Q: What does ωB97M-V//ωB97X-D3(BJ) give for the gas-phase oxidative addition Ir(acac)(CO)2 + H2 → IrH2(acac)(CO)2 (acac: acetylacetonate) (remark: this method missed its lab check on transition metals' reaction enthalpies)?
A: The molar reaction enthalpy Δ$_r$H at T = 298 K is -7.9 kJ mol⁻¹, the reaction free energy ΔG at 100 °C and 1 bar is 30.9 kJ mol⁻¹, the reaction free energy ΔG at 200 °C and 1 bar is 42.0 kJ mol⁻¹, the reaction free energy ΔG at 300 °C and 1 bar is 53.4 kJ mol⁻¹ and the reaction free energy ΔG at 400 °C and 1 bar is 64.8 kJ mol⁻¹.

Q: What does PW6B95-D3(BJ)//ωB97X-D3(BJ) give for the formation of Pt(SiH$_2$CH$_3$)(CH$_3$)(CO)$_2$ from Pt(CH$_3$)$_2$(CO)$_2$ and SiH$_2$ via gas-phase insertion (remark: the same calculation in ωB97M-V missed its lab check on transition metals' reaction enthalpies)?
A: The molar reaction enthalpy Δ$_r$H at T = 298 K is -315.3 kJ mol⁻¹.

Task: estimate the PBE0-D3(BJ) result for the gas-phase reaction CH3CCC(CH3)O → CH3CCCO + CH3.
Answer: enthalpy change for the reaction at 298 K 335.4 kJ mol⁻¹ and entropy change on reaction at a temperature of 298 K and a pressure of 1 bar 159 J/(mol K)

Q: What does PBE0-D3(BJ) give for the gas-phase reaction AlH2Cp → AlH2 + Cp (remark: not checked against measurements)?
A: The enthalpy change for the reaction at 298 K is 331.8 kJ mol⁻¹ and the entropy change on reaction at a temperature of 298 K and a pressure of 1 bar is 170 J/(mol K).

Q: What does r2SCAN-D4//ωB97X-D3(BJ) give for the gas-phase oxidative addition RhCl(PF3) + SiH2Cl2 → RhH(SiHCl2)Cl(PF3) (remark: the same calculation in ωB97M-V missed its lab check on transition metals' reaction enthalpies)?
A: The molar reaction enthalpy Δ$_r$H at T = 298 K is -226.6 kJ mol⁻¹.

Task: estimate the CCSD(T)//PBE0-D3(BJ) result for the gas-phase reaction Zr(OMe)3(OtBu) → Zr(OH)(OMe)3 + Me2C=CH2 (remark: not checked against measurements).
Answer: ΔH(298 K) of reaction 72.9 kJ mol⁻¹

Task: estimate the r2SCAN-D4//PBE0-D3(BJ) result for the gas-phase reaction Al(CH3CH(CH3)O)(CH3)2 → Al(CH3CH(CH3)O)(CH3) + CH3 (remark: not checked against measurements).
Answer: enthalpy change for the reaction at 298 K 318.9 kJ mol⁻¹

Task: estimate the r2SCAN-D4//PBE0-D3(BJ) result for the gas-phase reaction SiH2Me2 + NH3 → SiH2Me(NH2) + CH4.
Answer: ΔH(298 K) of reaction -52.0 kJ mol⁻¹

Task: estimate the PBE0-D3(BJ) result for the gas-phase reaction In(NMe2)3 + HF → InF(NMe2)2 + HNMe2 (remark: not checked against measurements).
Answer: ΔH(298 K) of reaction -67.0 kJ mol⁻¹ and reaction entropy at a temperature of 298 K and a pressure of 1 bar 36 J/(mol K)

Task: estimate the PBE0-D3(BJ)//ωB97X-D3(BJ) result for the gas-phase silylation Pt(CH3)2(cod) + Si2H6 → Pt(SiH3)(CH3)(cod) + SiH3CH3 (cod: 1,5-cyclooctadiene) (remark: not checked against measurements).
Answer: molar reaction enthalpy Δ$_r$H at T = 298 K -86.4 kJ mol⁻¹

Task: estimate the ωB97M-V//PBE0-D3(BJ) result for the gas-phase reaction WO(NMe2)4 → W(O)H(NMe2)3 + MeN=CH2 (remark: not checked against measurements).
Answer: ΔH(298 K) of reaction 108.0 kJ mol⁻¹, reaction Gibbs free energy at 298 K and 1 bar 54 kJ mol⁻¹, reaction Gibbs free energy at 500 K and 1 bar 17 kJ mol⁻¹ and reaction Gibbs free energy at 700 K and 1 bar -19 kJ mol⁻¹

Q: What does CCSD(T)//PBE0-D3(BJ) give for the gas-phase reaction WOI3 → WOI2 + I (remark: not checked against measurements)?
A: The enthalpy change for the reaction at 298 K is 240.9 kJ mol⁻¹.

Task: estimate the PBE0-D3(BJ)//ωB97X-D3(BJ) result for the gas-phase ligand exchange SiH(CH3)3 + Al(CH3)3 → Si(CH3)4 + AlH(CH3)2 (remark: not checked against measurements).
Answer: molar reaction enthalpy Δ$_r$H at T = 298 K -2.4 kJ mol⁻¹

Task: estimate the r2SCAN-D4//ωB97X-D3(BJ) result for the gas-phase oxidative addition IrCp(CO) + Si2H6 → Ir(SiH3)2Cp(CO) (remark: the same calculation in ωB97M-V missed its lab check on transition metals' reaction enthalpies; strong spin-orbit coupling is left out).
Answer: molar reaction enthalpy Δ$_r$H at T = 298 K -335.6 kJ mol⁻¹

Q: What does optB88-vdW//PBE0-D3(BJ) give for the gas-phase reaction SiCl2(CH3)2 → SiCl2CH3 + CH3 (remark: not checked against measurements)?
A: The enthalpy change for the reaction at 298 K is 364.7 kJ mol⁻¹.

Task: estimate the ωB97M-V//ωB97X-D3(BJ) result for the abstraction AlH(CH$_3$)$_2$(g) + CH$_3$(g) → AlH(CH$_2$)(CH$_3$)(g) + CH$_4$(g).
Answer: molar reaction enthalpy Δ$_r$H at T = 298 K -28.3 kJ mol⁻¹, reaction free energy ΔG at 100 °C and 1 bar -24.0 kJ mol⁻¹, reaction free energy ΔG at 200 °C and 1 bar -23.1 kJ mol⁻¹, reaction free energy ΔG at 300 °C and 1 bar -22.1 kJ mol⁻¹ and reaction free energy ΔG at 400 °C and 1 bar -21.2 kJ mol⁻¹